Simulation summary

compound & case & functional & remark & net Bader charge on the Al atom [e] & total Bader charge of the ligands [e] & outward relaxation of the Al atom [Å] & shortest surface bond of the Al atom [Å] & number of unbroken bonds between the Al atom and the surface \\
\hline
clean (0001) facet of α-Al2O3 & top Al atom (originally bonded to 3 O) carrying 3 Cl and 1 CH3CN (the surface has 3 H on its O atoms), 1.37 nm² cell & r2SCAN+rVV10 & a state may be metastable & 2.53 & -2.51 & 2.07 & 1.79 & 1 \\